DFT results

optB88-vdW//rev-vdW-DF2 predicts that chd adsorbed on Ru(0001) precovered with 1.9 (Cp) per nm² (1.59 nm² cell, chd: 1,3-cyclohexadiene) (remark: the same calculation in rev-vdW-DF2 missed its lab check on clean surfaces) has an E_ads (negative if bound) of -1.91 eV.

r²SCAN+rVV10 gives CF4 adsorbed on bare Pt(111) (coverage 0.94 per nm², intact) (remark: this method missed its lab check) an adsorption energy E_ads (negative = exothermic) of -0.27 eV.